- ZrTaN2 (C2/m), (010) surface, 7.6 Å film: DFT-LDA (remark: doubtful: it includes the strain energy of another functional's geometry) surface energy σ 3.03 J m⁻²
- (11-20) Cu3Zn surface (R-3m), film thickness 6.4 Å: GGA-PBE (remark: doubtful: it includes the strain energy of another functional's geometry) surface energy σ 1.34 J m⁻²
- (11-20) YLuSe2F2 surface (R-3m), film thickness 6.1 Å: r²SCAN+SOC (remark: doubtful: it includes the strain energy of another functional's geometry) surface energy σ 0.87 J m⁻²
- Y2O3 (yttrium sesquioxide) (R-3c), (0001) facet, film thickness 10.1 Å: optB86b-vdW (remark: doubtful: it includes the strain energy of another functional's geometry) surface energy σ 1.68 J m⁻² [lab value: Y2O3 (cubic, Ia-3): mean surface energy 1.66 J/m² (surface enthalpy)]
- (100) ZrTiCoSi2 surface (I-4m2), film thickness 7.6 Å: r2SCAN meta-GGA (remark: doubtful: it includes the strain energy of another functional's geometry) surface energy σ 1.96 J m⁻²
- Mo (Im-3m), (111) surface, 6.3 Å film: MEAM (force field) surface energy σ 3.00 J m⁻² [lab value: Mo (bcc, Im-3m): mean surface energy 2.2 J/m²]
- (110) zinc blende aluminium nitride surface, film thickness 9.3 Å: GGA-PBEsol surface energy σ 2.42 J m⁻²
- Sc2Ni2Sn (P4/mbm), (100) surface, 7.1 Å film: MACE-MPA-0 (machine-learned potential) surface energy σ 1.30 J m⁻²
- theta-Al2O3 (C2/m), (110) surface, 11.4 Å film: vdW-DF-cx (remark: doubtful: it includes the strain energy of another functional's geometry) surface energy σ 2.57 J m⁻² [lab value: Al2O3 (phase not stated): mean surface energy 0.9 J/m²]
- (001) B20 cobalt monosilicide surface (P213), film thickness 13.2 Å: PET-OMat-S (machine-learned potential) surface energy σ 1.87 J m⁻²
- (100) Cd2HgF6 surface (Immm), film thickness 7.7 Å: PBE+D3 (remark: doubtful: it includes the strain energy of another functional's geometry) surface energy σ 0.83 J m⁻²
- (0001) Zr3C2 surface (R-3c), film thickness 8.0 Å: r2SCAN meta-GGA surface energy σ 1.17 J m⁻²
- (110) zinc blende cadmium(II) selenide surface (F-43m), film thickness 4.3 Å: GGA-PBEsol surface energy σ 0.29 J m⁻²
- (001) Al4GeO8 surface (C2/m), film thickness 22.7 Å: GGA-PBEsol surface energy σ 1.66 J m⁻²
- (11-20) RuCuAl4 surface (R-3m), film thickness 4.1 Å: GGA-PBE (remark: doubtful: it includes the strain energy of another functional's geometry) surface energy σ 1.37 J m⁻²
- In2GaTe3 (Immm), (100) surface, 8.7 Å film: MACE-MPA-0 (machine-learned potential) surface energy σ 0.19 J m⁻²
- (100) WMoN2 surface (Imm2), film thickness 8.6 Å: GGA-PBE surface energy σ 1.77 J m⁻²
- MgO (magnesium monoxide) (Fm-3m), (001) facet, film thickness 12.6 Å: PBE+D3 (remark: doubtful: it includes the strain energy of another functional's geometry) surface energy σ 1.39 J m⁻² [lab value: surface energy 1.2 J/m² ((001) face, extrapolated to 0 K, cleavage or contact angle)]
- (11-20) VMoN2 surface (P-6m2), film thickness 5.6 Å: GGA-PBEsol surface energy σ 2.64 J m⁻²
- (100) VCoSi surface (Pnma), film thickness 8.9 Å: GGA-PBE surface energy σ 3.11 J m⁻²
- (100) rutile-type silicon(IV) oxide surface, film thickness 8.5 Å: DFT-LDA surface energy σ 1.74 J m⁻² [lab value: SiO2 (amorphous): mean surface energy 0.259 J/m² (296 K, heat of solution)]
- NiAs-type PtSb (P63/mmc), (11-20) surface, 8.5 Å film: SevenNet-0 (machine-learned potential) surface energy σ 0.57 J m⁻²
- TaVO5 (P21/m), (001) surface, 12.4 Å film: MS2 (remark: doubtful: it includes the strain energy of another functional's geometry) surface energy σ 0.68 J m⁻²
- (010) Ni2GeSi surface (Pmn21), film thickness 10.5 Å: GGA-PBEsol surface energy σ 1.97 J m⁻²